First-principles data

a-InGaZnO4, O atom (bonded to 2 Ga and 1 Zn; 2.23 Å from the defect) at interstitial H (charge -1; as a hydroxyl; nearest metals Zn at 2.3 Å, Zn at 2.5 Å, Zn at 2.6 Å, In at 2.7 Å and Ga at 3.3 Å); DFT-r2SCAN (remark: such values missed their lab check; a learned potential made the glass; it may ionize in a larger cell; metals trap two of the electrons, and in HSE06 such forms are almost never as stable as charge +1); ¹⁷O NMR quadrupolar coupling parameter C_Q: 4.52 MHz; quadrupolar asymmetry parameter η_Q: 0.47